| compound | space group | system | functional | remark | result | lab value |
|---|---|---|---|---|---|---|
| 2H-WS2 | P63/mmc | O on S's site next to Re on W's site | HSE06 hybrid DFT | - | trap level E<sub>t</sub> − E<sub>v</sub> (+1/0) 0.98 eV; trap depth E<sub>c</sub> − E<sub>t</sub> (+1/0) 0.53 eV | - |
| SrBe<sub>2</sub>N<sub>2</sub> | I4/mcm | substitutional lithium on the strontium site (Li<sub>Sr</sub>) | r2SCAN with HSE06 band edges | further charges may be stable | trap level E<sub>t</sub> − E<sub>v</sub> (0/−1) 0.50 eV; trap depth E<sub>c</sub> − E<sub>t</sub> (0/−1) 2.57 eV | - |
| TiSn<sub>2</sub>O<sub>4</sub> | P4<sub>2</sub>/mbc | - | r2SCAN meta-GGA | - | ΔE<sub>f</sub> -2.20 eV/atom | - |
| CaZnO2 | Pna21 | Al on Zn's site | HSE06 hybrid DFT | - | trap level E<sub>t</sub> − E<sub>v</sub> (+1/0) 3.77 eV; trap depth E<sub>c</sub> − E<sub>t</sub> (+1/0) 0.07 eV | - |
| AgCd2GaTe4 | I-42m | (101) surface, ending in half a plane of Ag over Te | r2SCAN+rVV10 | - | direction-averaged surface stress (tensile positive) 0.0 N/m | - |
| Sr6GaN5 | P63/mcm | (0001) surface, ending in half a plane of Sr over 2 N, from the bulk band edges | HSE06 hybrid DFT | The ionisation energy lies outside the usual range, so it may be wrong | ionisation energy 2.34 eV | - |
| Ba<sub>4</sub>Bi<sub>2</sub>O | I4mm | bismuth-on-oxygen antisite defect (Bi<sub>O</sub>), in the growth that favours it most | r2SCAN+rVV10 with HSE06 band edges | further charges may be stable | formation energy (E<sub>F</sub> = E<sub>g</sub>/2) 2.79 eV | - |
| Sr<sub>7</sub>GeN<sub>6</sub> | Pbcn | germanium-on-nitrogen antisite defect (Ge<sub>N</sub>), site 8d at 0.04 0.4 0.36 | HSE06 hybrid DFT | further charges may be stable | trap level E<sub>t</sub> − E<sub>v</sub> (0/−1) 1.39 eV; trap depth E<sub>c</sub> − E<sub>t</sub> (0/−1) 0.76 eV | - |
| KSn(C<sub>2</sub>O<sub>4</sub>)F | P2<sub>1</sub>/c | (111) face, Sn termination above a half layer of O, O, F and K | r2SCAN+rVV10 | - | surface energy σ 0.27 J/m2 | - |
| monoclinic gallia | - | substitutional magnesium on the gallium site (Mg<sub>Ga</sub>) | HSE06 hybrid DFT | - | trap level E<sub>t</sub> − E<sub>v</sub> (+1/0) 0.39 eV; trap depth E<sub>c</sub> − E<sub>t</sub> (+1/0) 3.79 eV; trap level E<sub>t</sub> − E<sub>v</sub> (0/−1) 0.79 eV; trap depth E<sub>c</sub> − E<sub>t</sub> (0/−1) 3.40 eV | Ga2O3 (β, C2/m): defect level above the valence band = 1.05 eV (for Mg, acceptor, peak specific to Mg doping, approximate, PICTS), defect level above the valence band = 1.1 eV (single crystal, for Mg, acceptor (0/-), level assumed equal to activation energy, resistivity activation energy) |
| inverse spinel MgGa2O4 | Imma | interstitial Mg, in the growth that favours it most | r2SCAN with HSE06 band edges | further charges may be stable | formation energy in the +2 charge state with the Fermi level at the valence band maximum -3.04 eV | - |
| C<sub>12</sub>H<sub>12</sub>F<sub>4</sub>O<sub>8</sub>Zn | P-1 | (101) face, H (out of HF) termination above H, a half layer of H<sub>2</sub>C<sub>2</sub>O<sub>2</sub>, F (out of HF) and H<sub>2</sub>CF, from the bulk band edges | HSE06 hybrid DFT | - | electron affinity χ 2.11 eV | - |